First-principles data

We ran r2SCAN+SOC on neutral Sn on the Pd site (SnPd) (site 3 of 4) in Pd$_{9}$Sn$_{2}$Bi [P4/mmm] (24 atoms per supercell, pure elements as reference) and found that its defect formation energy is 1.84 eV. When gadolinium disulfide (001) [P2$_{1}$/c] (15.5 Å thin film) is calculated with r2SCAN meta-GGA, the surface energy is 0.85 J/m2.